compound; symmetry; theory; formation enthalpy [eV atom⁻¹]
CsKLaBiSe4; P2/m; DFT-PBEsol; -1.27
double perovskite GdNbO₆Sr₂; -; MACE-MPA-0 (machine-learned potential); -3.19
Ni₂Si₂Ti; P4/nmm; DFT-PBEsol; -0.70
KRbCo4Se4; Cmmm; MACE-MPA-0 (machine-learned potential); -0.49